First-principles data

MnCo$_3$Se$_4$ (P$\bar{4}$3m, #215)
functional: DFT-r2SCAN
mean Co on-site force constant: 120 N/m
mean Mn on-site force constant: 148 N/m
mean Se on-site force constant: 128 N/m

CoCaSi$_4$O$_{10}$ (Ccce, #68)
functional: r2SCAN+U
mean Ca on-site force constant: 116 N/m
mean Co on-site force constant: 206 N/m
mean Si on-site force constant: 771 N/m
mean O on-site force constant: 365 N/m

TaInPdO$_6$ (P4$_2$nm, #102)
functional: DFT-r2SCAN
mean Pd on-site force constant: 577 N/m
mean In on-site force constant: 274 N/m
mean Ta on-site force constant: 404 N/m
mean O on-site force constant: 232 N/m

FeVSbO6 (P42nm)
functional: r2SCAN+U
mean Fe on-site force constant: 237 N/m
mean V on-site force constant: 337 N/m
mean Sb on-site force constant: 535 N/m
mean O on-site force constant: 233 N/m

BiSrBa$_3$O$_6$ (R$\bar{3}$, #148)
functional: DFT-r2SCAN
mean Ba on-site force constant: 91 N/m
mean Sr on-site force constant: 142 N/m
mean Bi on-site force constant: 321 N/m
mean O on-site force constant: 94 N/m

Bi$_3$Ba$_5$F (I4/mcm, #140)
functional: r2SCAN+rVV10
mean Ba on-site force constant: 52 N/m
mean Bi on-site force constant: 53 N/m
mean F on-site force constant: 52 N/m

Co$_7$Nb$_2$ (Fmmm, #69)
functional: DFT-r2SCAN
mean Nb on-site force constant: 135 N/m
mean Co on-site force constant: 153 N/m

AlFeLa$_2$O$_6$ (R$\bar{3}$, #148)
functional: r2SCAN+U
mean La on-site force constant: 180 N/m
mean Fe on-site force constant: 270 N/m
mean Al on-site force constant: 299 N/m
mean O on-site force constant: 181 N/m

InBiCa$_2$O$_6$ (P2$_1$/c, #14)
functional: DFT-r2SCAN
mean Ca on-site force constant: 120 N/m
mean Bi on-site force constant: 476 N/m
mean In on-site force constant: 259 N/m
mean O on-site force constant: 163 N/m

aluminum fluoride (Im$\bar{3}$, #204)
functional: DFT-r2SCAN
mean Al on-site force constant: 395 N/m
mean F on-site force constant: 184 N/m

Sn$_2$Mn$_3$CuS$_8$ (R3m, #160)
functional: DFT-r2SCAN
mean Cu on-site force constant: 65 N/m
mean Mn on-site force constant: 88 N/m
mean Sn on-site force constant: 162 N/m
mean S on-site force constant: 108 N/m

NbFeMg$_2$O$_6$ (R3, #146)
functional: r2SCAN+U
mean Mg on-site force constant: 167 N/m
mean Fe on-site force constant: 249 N/m
mean Nb on-site force constant: 500 N/m
mean O on-site force constant: 211 N/m

Mg2GaTaN4 (Pmn21)
functional: DFT-r2SCAN
mean Mg on-site force constant: 173 N/m
mean Ga on-site force constant: 255 N/m
mean Ta on-site force constant: 640 N/m
mean N on-site force constant: 280 N/m

orthorhombic gadolinium chromite
functional: r2SCAN+U
mean Gd on-site force constant: 214 N/m
mean Cr on-site force constant: 369 N/m
mean O on-site force constant: 201 N/m

NiLa (Cmcm, #63)
functional: DFT-r2SCAN
mean La on-site force constant: 61 N/m
mean Ni on-site force constant: 35 N/m

Cu$_2$Sr$_3$O$_5$ (Immm, #71)
functional: DFT-r2SCAN
mean Sr on-site force constant: 129 N/m
mean Cu on-site force constant: 213 N/m
mean O on-site force constant: 129 N/m